InPt4 (space group Imma) by r2SCAN meta-GGA (remark: doubtful) → density of states N(E) averaged over approximately EF ± 0.2 eV 0.553 states/eV per atom
Y4PAsSb2 (space group P2/m), on the lattice of Sc4PAsSb2 by HSE06 hybrid DFT → calculated band gap 0.00 eV